DFT results

Within r²SCAN+rVV10, a Pca2_1 HfO₂ (100) slab in vacuum (6 cation layers) (P ∥ c, 1 × (O → 2 F) per face, 25 Å² cell) (remark: not checked against measurements) is found to have an ECoN in cation layer 1 from the surface (mean of both sides) of 6.1, an ECoN in cation layer 2 from the surface (mean of both sides) of 6.6 and an ECoN in cation layer 3 from the surface (mean of both sides) of 6.8.
an unsupported (112) nanosheet comprising 8 cationic layers of t-ZrO₂ (P42/nmc) (hkl in the 3.6 × 3.6 × 5.2 Å cell setting, 1 HCl/37 Å² adsorbed on each face) was studied in r²SCAN+rVV10 (remark: not checked against measurements; it may have no barrier to the lower form; sensitive to the arrangement of H; only metastable), where its cation layer 1 effective coordination number (layers numbered from the higher-vacuum-level side) equals 5.6, its cation layer 2 effective coordination number (layers numbered from the higher-vacuum-level side) equals 6.0, its cation layer 3 effective coordination number (layers numbered from the higher-vacuum-level side) equals 6.8, its cation layer 4 effective coordination number (layers numbered from the higher-vacuum-level side) equals 6.5, its cation layer 5 effective coordination number (layers numbered from the higher-vacuum-level side) equals 6.5 and its cation layer 6 effective coordination number (layers numbered from the higher-vacuum-level side) equals 6.8.
an unsupported 3-cation-layer Hf₀.₅Zr₀.₅O₂ (111) slab cleaved from the monoclinic P21/c phase (alternately stacked hafnium and zirconium planes, uncoated) was studied in r²SCAN+rVV10 (remark: not checked against measurements), where its ECoN in cation layer 1 from the surface (mean of both sides) equals 5.5 and its ECoN in cation layer 2 from the surface (mean of both sides) equals 6.7.
Within r²SCAN+rVV10, an isolated TiO₂(110) slab of 4 cation layers cleaved from bulk anatase (I41/amd) (unpassivated) (remark: not checked against measurements) is found to have an ECoN in cation layer 1 from the surface (mean of both sides) of 4.0 and an ECoN in cation layer 2 from the surface (mean of both sides) of 5.4.